Computed values

According to DFT-LDA, Pb2Hg3Te5 (space group I-4m2) has a volume of 38 Å3/atom.
At the rev-vdW-DF2 level, PbSi3C2Ge2 (space group No. 156) shows a volume of 17 Å3/atom.